Computed values

Within DFT (r2SCAN), the Mg-Sc-Zn-Cu compound Mg4Sc4ZnCu (Cmmm) is found to have a DOS within ~0.2 eV of E_F of 0.830 states/eV per atom.

the Sc-Ir compound ScIr3 (Pm-3m) (in the unit cell of TiIr3) was studied in DFT (LDA), where its DOS within ~0.2 eV of E_F equals 0.940 states/eV per atom and its average Fermi velocity equals 4.365 10⁵ m/s.